First-principles data

[WC] trigonal As2GaIn2Sb (space group No. 156): atomic volume = 28.9 Å³ per atom